First-principles data

formula & symmetry & system & functional & remark & result \\
\hline
ordered GeSe₀.₅S₀.₅ & Pmc2₁ & F_Se defect & r2SCAN+rVV10 with HSE06 band edges & - & emission linewidth at 300 K for hole capture by the -1 charge state 0.30 eV \\
SrY2S4 & Pnma & Zr on Y's site, site 4c at 0.08 0.25 0.9, in the growth that favours it most & r2SCAN with HSE06 band edges & further charges may be stable & midgap formation energy -0.59 eV \\
(101̄1) Zr₅Pt₃ surface & P6₃/mcm & outermost layer ZrPt, subsurface Zr & r2SCAN & - & vacuum work function 3.74 eV \\
(1 0 0) n = 3 Ruddlesden-Popper Ca₄Ti₃O₁₀ surface & - & outermost layer 3 O, subsurface 2 O, from the bulk band edges & HSE06 & - & ionisation energy 7.15 eV \\
θ-alumina & - & N_O defect & r2SCAN & - & (+3/+2) charge transition level above the VBM -0.63 eV; (+2/+1) charge transition level above the VBM -0.34 eV; (+1/0) charge transition level above the VBM 0.27 eV; (0/-1) charge transition level above the VBM 1.90 eV \\
SrCaSn & Pnma & (001) surface, ending in Sr over Sn, from the bulk band edges & HSE06 & - & E_vac − E_CBM 2.00 eV \\
(1 1 1̄) Ag₂CuFeF₇ surface & C2/c & outermost layer F, subsurface F and F, from the bulk band edges & r2SCAN+U & - & E_vac − E_CBM 5.92 eV \\
ordered MgSe₀.₂S₀.₈ & I4/mmm & V_S defect, 4e site at (0, 0, 0.1), most favorable growth conditions for the defect & r2SCAN with HSE06 band edges & further charges may be stable & midgap formation energy 0.07 eV \\
SrCrO₄ (strontium chromate) & P2₁/c & (0 0 1) surface, outermost layer O, subsurface 2 O, from the bulk band edges & r2SCAN & - & E_vac − E_CBM 4.71 eV \\
InSiTe₃ & P3̄1m & I_Te defect & r2SCAN+rVV10 with HSE06 band edges & further charges may be stable & (+1/0) charge transition level above the VBM 0.94 eV; (+1/0) charge transition level below the CBM 0.02 eV \\
NbC (niobium carbide) & P6₃/mmc & (0001) surface, outermost layer half a layer of Nb, subsurface C, Nb, C, Nb and C & r2SCAN & - & out-of-plane displacement of outer niobium atoms (positive away from the slab centre) -0.30 Å \\
TiO₂ (titanium dioxide) & P4₂/mnm & O-vacancy-assisted migration of O-site F, rutile, +3 charge state & r2SCAN & The guest and the vacancy have formal charges of one sign, so they may repel, and be kept together only by the definition & 3D migration energy barrier E_m 1.29 eV; highest saddle-point energy for solute jumps 0.91 eV \\
Al2SiO & I-42d & (001) surface, ending in half a plane of Al over SiO & r2SCAN & - & surface energy per unit area 0.57 J/m^2 \\
CaB4O7 & Pmn21 & N on O's site, site 4b at 0.23 0.86 0.66 & r2SCAN with HSE06 band edges & further charges may be stable & (0/-1) charge transition level above the VBM 2.50 eV; (0/-1) charge transition level below the CBM 6.09 eV \\
(0001) Y₂In surface & P6₃/mmc & outermost layer Y, subsurface Y₂In₂ & r2SCAN & - & isotropic surface stress f (tensile positive) 0.9 N/m \\
Mg₂GeSe₄ & Pnma & F_Se defect, 8d site (0.17, 0.52, 0.25), growth conditions most favorable to the defect & r2SCAN with HSE06 band edges & - & E_f(q = +1, E_F = E_VBM) 0.66 eV; E_f(q = 0, E_F = E_VBM) 1.97 eV; E_f(q = -1, E_F = E_VBM) 3.35 eV \\
Ba₂Cu₂CrF₁₂ & P1̄ & - & r2SCAN & - & magnetic moment 0.00 μB/atom \\
monoclinic HfO2 & P21/c & C on O's site next to Ta on Hf's site & PBE0 & - & metastable (+2/+1) charge transition level above the VBM 3.09 eV; metastable (+1/0) charge transition level above the VBM 3.01 eV; metastable (0/-1) charge transition level above the VBM 3.01 eV \\
(0 1 0) Cs₃Yb(SO₄)₃ surface & Cc & outermost layer Cs (out of CsO), subsurface O (out of CsO) and Cs & r2SCAN & - & occupied surface-state energy relative to the VBM 0.16 eV; isotropic surface stress f (tensile positive) 0.0 N/m \\
akimotoite (magnesium metasilicate) & - & V_Si defect & r2SCAN with HSE06 band edges & further charges may be stable & 300 K emission peak width (FWHM) for capture of a CBM electron by the -3 charge state 0.87 eV \\
Au3ScO6 & P-1 & Au on Sc's site & r2SCAN with HSE06 band edges & - & number of unpaired electrons per defect of charge +1 1; number of unpaired electrons per defect of charge -1 1; number of unpaired electrons per defect of charge -2 0.00 \\
O1-nickel dioxide & P3̄m1 & C_O defect & r2SCAN+rVV10 with HSE06 band edges & further charges may be stable & (0/-1) charge transition level above the VBM 1.80 eV; (0/-1) charge transition level below the CBM 0.68 eV \\
Cu₃NbSe₂S₂ & Cmm2 & - & r2SCAN with HSE06 band edges & - & p-type limit of E_F − E_V -0.35 eV; n-type pinning energy below the conduction band minimum 0.48 eV \\
(0 0 1) SbAsS₃ surface & Pnma & outermost layer S, subsurface AsS & r2SCAN+rVV10 & - & surface energy per unit area 0.19 J/m^2 \\
MnPt & P4/mmm & dilute Ca solute & r2SCAN & it replaces Mn & enthalpy of solution at saturation 1.46 eV; ΔV 10.0 Å³ per solute atom \\
Mg3ZnS4 & P-43m & S on Zn's site & r2SCAN with HSE06 band edges & - & emission linewidth at 300 K for hole capture by the -1 charge state 0.55 eV \\
ZnBe₃Se₄ & P4̄3m & V_Be defect & r2SCAN with HSE06 band edges & - & number of unpaired electrons per defect of charge -1 1; number of unpaired electrons per defect of charge -2 0.00 \\
ordered Mg₀.₂₅Cd₀.₇₅Te & I4̄2m & V_Te[0] defect, under tellurium-rich conditions & r2SCAN+rVV10 & - & formation energy E_f 3.03 eV \\
Tm₄O₄(BO₃)Cl & P2₁/c & O_Cl defect, in the growth regime where the defect forms most readily & r2SCAN with HSE06 band edges & - & E_f(q = +2, E_F = E_VBM) -0.21 eV; E_f(q = +1, E_F = E_VBM) 0.30 eV; E_f(q = 0, E_F = E_VBM) 2.05 eV; E_f(q = -1, E_F = E_VBM) 3.81 eV \\
(1 1 0) TiTa₅C₃ surface & C2/m & outermost layer Ta, subsurface Ta, 2 C, Ta, Ta and Ti & r2SCAN & - & isotropic surface stress f (tensile positive) 1.7 N/m \\
kesterite AgCuZnSnSe₄ & - & Zn_Cu defect, in the growth regime where the defect forms most readily & r2SCAN+rVV10 with HSE06 band edges & - & E_f(q = +1, E_F = E_VBM) -0.14 eV; E_f(q = 0, E_F = E_VBM) 0.64 eV \\
(0 0 1) BaPd₂S₄ surface & P2₁/m & outermost layer half a layer of Ba₂S₂, subsurface S, from the bulk band edges & r2SCAN & - & ionisation energy 3.86 eV \\